(110)-oriented Cl6Tl2W surface in Fm-3m, no. 225, d_slab = 10.7 Å; PBE; mean distance to the nearest neighbour 2.586 Å; distance between the film's outermost nuclei 10.35 Å; shortest distance between two atoms 2.357 Å
ordered InP0.8As0.2 in Cm, no. 8, neutral P vacancy (VP) (site 2 of 4), supercell of 30 atoms; r²SCAN (remark: doubtful); net spin moment of the cell 0.331 μB; largest spin moment on one atom 0.043 μB
(11-20)-oriented AsBiNi2 surface in P-6m2, no. 187, d_slab = 5.7 Å; PBE; work function 4.52 eV
skippenite (Bi2Se2Te), 2D form, 3L; LDA (VWN); hole mass (harmonic mean over directions) 0.505 m_e
(10-10)-oriented wurtzite InSb surface, d_slab = 12.0 Å; HSE06+D3(BJ); ionization energy 4.88 eV; vs experiment: InSb (F-43m): ionisation energy = 4.8 eV (photoemission threshold)
wurtzite ZnSe in P63mc, (10-10) surface, 10.4 Å film; HSE06@PBE; calculated smallest direct gap 2.737 eV; vs experiment: bulk ZnSe (wurtzite, P63mc): band gap = 2.8 eV (300 K, direct)
O4TaW in Cmmm, no. 65; PBEsol (remark: doubtful: the cell's symmetry or starting geometry may have kept it from a lower structure); density of states within about 0.4 eV of the Fermi level 0.416 states/eV per atom
IrNiGe2 in Pmn21, (100) surface, 3.6 Å film; r²SCAN; work function 4.83 eV
Cu3In2AlO6 in C2/m, (100) surface, 15.2 Å film; r2SCAN+rVV10; ionization energy 5.02 eV
(10-10)-oriented wurtzite BP surface, d_slab = 16.6 Å; LDA; electron affinity 4.71 eV
Ga3AsN2 in Cmc21, (110) surface, 10.3 Å film; PBEsol; ionization energy 5.42 eV
Hf2O12Si3Ti in P2, no. 3; MACE-MPA-0 (machine-learned potential); shear modulus (Hill average) 23.65 GPa; Young's modulus (Hill average) 63.13 GPa; highest zone-centre vibration of the computed cell 1004 cm⁻¹; Poisson's ratio (Hill average) 0.334; longitudinal speed of sound in a polycrystal 4.926 km/s; transverse speed of sound in a polycrystal 2.457 km/s
MoS2Se2Ta in P3m1, no. 156; PBE (remark: doubtful); density of states within about 0.4 eV of the Fermi level 0.349 states/eV per atom
Al4Cu15 in P4/mmm, no. 123; PBEsol; density of states within about 0.4 eV of the Fermi level 0.303 states/eV per atom
(110)-oriented Co2NiSi6 surface in Immm, no. 71, d_slab = 9.2 Å; PBEsol (remark: doubtful: it includes the strain energy of another functional's geometry); surface energy 1.62 J/m2
CdCl6Hf in R3, no. 146; HSE06; calculated band gap 5.04 eV
zinc-blende CdTe, Bi-on-Te substitution (BiTe), 1 in every 16 substituted; PBEsol; calculated widest gap near the Fermi level 0.411 eV; calculated gap between filled and empty levels 0.000 eV; vs experiment: undoped CdTe (F-43m): band gap = 1.5 eV (bulk)
(11-20)-oriented CSi3 surface in R3m, no. 160, d_slab = 9.9 Å; PBEsol; work function 4.74 eV
MoN2Ta in P-3m1, no. 164, P-on-N substitution (PN) (site 2 of 2), P doping level: 12.5%; PBEsol; density of states within about 0.4 eV of the Fermi level 0.425 states/eV per atom
(110)-oriented CoFe2Pd surface in P4/mmm, no. 123, d_slab = 3.9 Å; PBE; net moment 2.05 μB/atom
Ga4Al2P5As in Cm; PBEsol; mean electronic relative permittivity 10.04; long-wavelength refractive index (mean over directions) 3.168
Al2AsIn2PSb2 in Pm, no. 6; revPBE+D3(BJ); energy of formation -0.08 eV/atom
Co2F8MnZn in Pm, no. 6; LDA+U (remark: doubtful: the cell isn't fully relaxed); net moment 0.92 μB/atom
(110)-oriented C2TaZr surface in P4/mmm, no. 123, d_slab = 4.6 Å; PBE; work function 3.08 eV